We ran hybrid DFT (HSE06) on Ge on Si's site next to Sc on Si's site in 4H-SiC [P63mc] and found that its binding energy (positive if bound) for (Ge$_{\mathrm{Si}}$–Sc$_{\mathrm{Si}}$)$^{×}$ from Ge$_{\mathrm{Si}}^{×}$ + Sc$_{\mathrm{Si}}^{×}$ is -0.05 eV and its binding energy (positive if bound) for (Ge$_{\mathrm{Si}}$–Sc$_{\mathrm{Si}}$)′ from Ge$_{\mathrm{Si}}^{×}$ + Sc$_{\mathrm{Si}}$′ is -0.07 eV.